Simulation summary

Formula & Space group & measured & Functional & Result \\
\hline
Ca2SnBi2 & P63/mmc & - & r²SCAN+rVV10 & resistivity times mean free path along worst axis 65.1 ×10⁻¹⁶ Ω m² \\
La11Ni4Zn9 & Cmmm & - & DFT-r2SCAN & states at the Fermi level per eV per atom of its element (La 5d) 1.01; states at the Fermi level per eV per atom of its element (La 4f) 0.12; states at the Fermi level per eV per atom of its element (Ni 3d) 0.25; states at the Fermi level per eV per atom of its element (Zn 3d) 0.011 \\
tetragonal VMnIrGa & I-4m2, no. 119 & - & DFT-r2SCAN & plasma frequency 3.74 eV; rms Fermi velocity 3.67 ×10⁵ m/s; resistivity times mean free path 13.5 ×10⁻¹⁶ Ω m²; lowest plasma frequency 3.36 eV; highest plasma frequency 4.41 eV; resistivity times mean free path along best axis 10.7 ×10⁻¹⁶ Ω m² \\
TiNb4Mo3 & Pmmm & - & DFT-r2SCAN & interband ε2 (3 eV) 19; interband ε2 (5 eV) 20 \\
monoclinic SrCaSiO4 & P2_1/m, no. 11 & SrCaSiO4 (α'L, Pna21): density = 3.946 g/cm³ (X-ray density) & DFT-r2SCAN & shear modulus 32.9 GPa; Young's modulus 86.2 GPa; Poisson ratio 0.31; density 3.74 g/cm³; hydrostatic bulk modulus 70.6 GPa; universal anisotropy index 2.4 \\
cubic Ag3ZnIn8 & Pm-3m, no. 221 & - & DFT-r2SCAN & volume 24 Å³ per atom \\
monoclinic Na2Ni3F8 & C2/m, no. 12 & - & r²SCAN+U & hole mass (at 4° from c) 8.6 m_e; hole mass (along b) 12 m_e \\
SrPtIn5 & P4/mmm & - & DFT-r2SCAN & width of hyperbolic range 0.00 eV; mean interband ε2 from 800 to 2500 nm 43 \\
monoclinic Hf5S8 & C2/m, no. 12 & - & DFT-r2SCAN & resistivity times mean free path along worst axis 108 ×10⁻¹⁶ Ω m² \\
tetragonal Ti4VFe3 & P4/mmm, no. 123 & - & DFT-r2SCAN & volume 13 Å³ per atom \\
rhombohedral alite (Ca3SiO5) & - & - & DFT-r2SCAN & r2SCAN gap without the coupling 3.82 eV \\
PtAuTeO6 & C2/c & - & DFT-r2SCAN & energy above hull 57 meV/atom; cohesive energy 3.75 eV/atom; density 8.90 g/cm³; formation energy with spin-orbit coupling -0.595 eV/atom \\
monoclinic ZnInSnCl5 & C2/c, no. 15 & - & r²SCAN+rVV10 & electron mass (at 7° from a) 1.2 m_e; electron mass (along b) 1.3 m_e; electron mass (at 7° from the normal to the ab plane) 3.3 m_e \\
trigonal CaRhIrO6 & P-31c, no. 163 & - & DFT-r2SCAN & cohesive energy with spin-orbit coupling 4.82 eV/atom \\
orthorhombic ScZn4Ga2 & Cmmm, no. 65 & - & DFT-r2SCAN & reflectance (450 nm) 62 %; reflectance (550 nm) 62 %; reflectance (633 nm) 59 %; reflectance (650 nm) 60 % \\
triclinic C16H10F2O3 & P-1, no. 2 & - & DFT-HSE06 & calculated band gap 3.1 eV \\
cubic Ba4Si23 & Pm-3n, no. 223 & - & DFT-r2SCAN & absorption of a small sphere in water (400 to 700 nm) 6.7 μm²/μm³; absorption of a small sphere in water (700 to 1350 nm) 11 μm²/μm³ \\
monoclinic Ca2Pt2Zn3Ga & Cm, no. 8 & - & DFT-r2SCAN & colour CIELAB (L*) 83; colour CIELAB (a*) 0.00; colour CIELAB (b*) 10; colour CIELAB (C*) 10 \\
SrYb2SbBr3 & P4/mmm & - & r²SCAN+rVV10 & electrons per atom (filled shells, Yb 5d) 1.2; band centre from the valence band top (filled shells, Yb 5d) -4.51 eV; electrons per atom (filled shells, Yb 4f) 13.9; band centre from the valence band top (filled shells, Yb 4f) -0.18 eV; electrons per atom (filled shells, Sb 5s) 1.4; band centre from the valence band top (filled shells, Sb 5s) -9.63 eV \\
Y10Bi3Sb3 & P-62m & - & r²SCAN+rVV10 & field gradient Vzz (Bi) 16.3 ×10²¹ V/m²; field gradient's asymmetry (Bi) 0.21; quadrupole coupling size (Bi) 166 MHz; highest NQR line (Bi) 27.6 MHz; field gradient Vzz (Sb) 6.92 ×10²¹ V/m²; field gradient's asymmetry (Sb) 0.28 \\
hexagonal Ag3BO3 & P6_3/mmc, no. 194 & - & r²SCAN+rVV10 & field gradient Vzz (Ag) -15.6 ×10²¹ V/m²; field gradient's asymmetry (Ag) 0.88; field gradient Vzz (B) 2.58 ×10²¹ V/m²; field gradient's asymmetry (B) 0.00; quadrupole coupling size (B) 2.53 MHz; highest NQR line (B) 1.26 MHz \\
orthorhombic La2AuZnGe2 & Pmm2, no. 25 & - & DFT-r2SCAN & mean Bader charge (La) 1.59 e; mean Bader charge (Au) -1.16 e; mean Bader charge (Zn) -0.33 e; mean Bader charge (Ge) -0.84 e \\
monoclinic Tl3Co2PaO6 & C2/m, no. 12 & - & r²SCAN+U & formation energy -1.7 eV per atom \\
LaMgIr4 & F-43m & - & DFT-r2SCAN & mean Bader basin volume (La) 18.6 Å³; mean Bader basin volume (Mg) 6.2 Å³; mean Bader basin volume (Ir) 20.6 Å³ \\